amorphous Ga-Zn oxide (Ga:Zn = 5:1), Ga atom (bonded to 5 O at 1.87 to 2.01 Å), defect-free, quenched sample 6; r²SCAN (remark: such values missed their lab check; a learned potential made the glass; the sign means little, as η is near 1); ⁷¹Ga QCC (C_Q) -8.0 MHz; EFG tensor asymmetry 0.99
amorphous In-Ga oxide (In:Ga = 1:2), Ga atom (bonded to 4 O; to 5 O without the defect; 2.27 Å from the defect) at an O vacancy holding one H (charge +1; as H on metal; the missing O was bonded to 3 Ga; nearest metals Ga at 1.9 Å, Ga at 2.3 Å, Ga at 2.7 Å, Ga at 2.9 Å and Ga at 2.9 Å); r²SCAN (remark: such values missed their lab check; a learned potential made the glass); ⁷¹Ga QCC (C_Q) 24.6 MHz; EFG tensor asymmetry 0.41
amorphous indium gallium zinc oxide with an atomic ratio of In:Ga:Zn = 2:1:2, Ga atom (bonded to 4 O; 3.56 Å from the defect) at interstitial H (charge +1; as a hydroxyl; nearest metals Zn at 2.4 Å, In at 2.7 Å, In at 2.7 Å, In at 2.8 Å and Zn at 2.9 Å); r²SCAN (remark: such values missed their lab check; a learned potential made the glass); ⁷¹Ga QCC (C_Q) 12.6 MHz; EFG tensor asymmetry 0.88
amorphous indium gallium zinc oxide with an atomic ratio of In:Ga:Zn = 1:4:1, Ga atom (bonded to 4 O; 2.63 Å from the defect) at interstitial H (charge +1; as a hydroxyl; nearest metals Ga at 2.3 Å, Ga at 2.6 Å, In at 2.7 Å, Zn at 3.0 Å and Ga at 3.2 Å); r²SCAN (remark: such values missed their lab check; a learned potential made the glass); ⁷¹Ga QCC (C_Q) -25.5 MHz; EFG tensor asymmetry 0.79
amorphous gallium-zinc oxide (1:1 Ga:Zn), Ga atom (bonded to 4 O; 3.72 Å from the defect) at an O vacancy holding two H (charge 0; as two H on metals; the missing O was bonded to 2 Ga and 1 Zn; nearest metals Ga at 1.8 Å, Zn at 2.0 Å, Zn at 3.0 Å, Zn at 3.1 Å and Ga at 3.2 Å); HSE06 on r²SCAN geometries (remark: such values missed their lab check; a learned potential made the glass; includes a lasting rearrangement of the glass); ⁷¹Ga QCC (C_Q) -16.7 MHz
amorphous indium gallium zinc oxide with an atomic ratio of In:Ga:Zn = 2:3:1, Ga atom (with a share of the trapped electrons; neighbours O at 1.87, 1.87 and 1.89 Å; nearest metal Ga at 2.64 Å; 1.59 Å from the defect) at an O vacancy (charge 0; the missing O was bonded to 1 In and 2 Ga; nearest metals Ga at 1.6 Å, Ga at 1.6 Å, In at 2.3 Å, Ga at 3.5 Å and Ga at 3.8 Å); LAK on r²SCAN geometries (remark: such values missed their lab check; a learned potential made the glass); ⁷¹Ga QCC (C_Q) -6.8 MHz; EFG tensor asymmetry 0.56
amorphous Ga-Zn oxide (Ga:Zn = 2:1), Ga atom (bonded to 4 O; 2.37 Å from the defect) at an O vacancy holding two H (charge +2; as one H on metal and a hydroxyl; the missing O was bonded to 2 Ga and 2 Zn; nearest metals Ga at 1.9 Å, Zn at 1.9 Å, Ga at 2.4 Å, Zn at 2.5 Å and Zn at 3.3 Å); r²SCAN (remark: such values missed their lab check; a learned potential made the glass); ⁷¹Ga QCC (C_Q) 19.0 MHz; EFG tensor asymmetry 0.32
amorphous In-Ga-Zn oxide (In:Ga:Zn = 1:3:2), Ga atom (bonded to 4 O at 1.83 to 1.91 Å), defect-free, quenched sample 6; r²SCAN (remark: such values missed their lab check; a learned potential made the glass); ⁷¹Ga QCC (C_Q) 20.4 MHz; EFG tensor asymmetry 0.24
amorphous InGaZnO4 (cooled at 3 K/ps), Ga atom (bonded to 4 O at 1.83 to 1.89 Å), defect-free, quenched sample 6; HSE06 on r²SCAN geometries (remark: such values missed their lab check; a learned potential made the glass); ⁷¹Ga QCC (C_Q) 13.1 MHz
amorphous indium-gallium oxide (2:1 In:Ga), Ga atom (bonded to 5 O; 3.66 Å from the defect) at an O vacancy (charge 0; the missing O was bonded to 2 In and 1 Ga; nearest metals Ga at 1.6 Å, In at 1.9 Å, In at 2.6 Å, Ga at 3.1 Å and In at 3.6 Å); r²SCAN (remark: such values missed their lab check; a learned potential made the glass); ⁷¹Ga QCC (C_Q) -8.3 MHz; EFG tensor asymmetry 0.81
non-crystalline Ga2O3, Ga atom (bonded to 4 O at 1.80 to 1.90 Å) (the higher in coupling of 2 such), pristine, quenched model 8; r²SCAN (remark: such values missed their lab check; a learned potential made the glass); ⁷¹Ga QCC (C_Q) 19.3 MHz; EFG tensor asymmetry 0.80
amorphous indium-gallium oxide (1:5 In:Ga), Ga atom (bonded to 5 O at 1.85 to 2.07 Å), pristine, quenched model 8; HSE06 on r²SCAN geometries (remark: such values missed their lab check; a learned potential made the glass); ⁷¹Ga QCC (C_Q) -14.9 MHz
amorphous indium-gallium oxide (1:1 In:Ga), Ga atom (bonded to 4 O; 3.99 Å from the defect) at an O vacancy holding one H (charge +1; as H on metal; the missing O was bonded to 3 In and 1 Ga; nearest metals Ga at 1.9 Å, In at 2.3 Å, In at 2.6 Å, In at 2.7 Å and Ga at 3.6 Å); LAK on r²SCAN geometries (remark: such values missed their lab check; a learned potential made the glass; the sign means little, as η is near 1); ⁷¹Ga QCC (C_Q) 15.0 MHz
amorphous Ga-Zn oxide (Ga:Zn = 1:5), Ga atom (bonded to 4 O at 1.83 to 1.89 Å), defect-free, quenched sample 7; HSE06 on r²SCAN geometries (remark: such values missed their lab check; a learned potential made the glass); ⁷¹Ga QCC (C_Q) -13.3 MHz
amorphous In-Ga-Zn oxide (In:Ga:Zn = 3:2:1), Ga atom (bonded to 5 O; 2.40 Å from the defect) at interstitial H (charge +1; as a hydroxyl; nearest metals Ga at 2.4 Å, Zn at 2.4 Å, Zn at 2.6 Å, In at 2.6 Å and In at 2.7 Å); HSE06 on r²SCAN geometries (remark: such values missed their lab check; a learned potential made the glass); ⁷¹Ga QCC (C_Q) 22.5 MHz
amorphous indium gallium zinc oxide with an atomic ratio of In:Ga:Zn = 1:3:6, Ga atom (bonded to 4 O; 2.40 Å from the defect) at interstitial H (charge -1; as a hydroxyl; nearest metals Zn at 2.4 Å, Ga at 2.4 Å, Zn at 2.5 Å, Zn at 2.6 Å and Ga at 2.6 Å); HSE06 on r²SCAN geometries (remark: such values missed their lab check; a learned potential made the glass; metals trap two of the electrons, and in HSE06 such forms are almost never as stable as charge +1; includes a lasting rearrangement of the glass); ⁷¹Ga QCC (C_Q) -14.0 MHz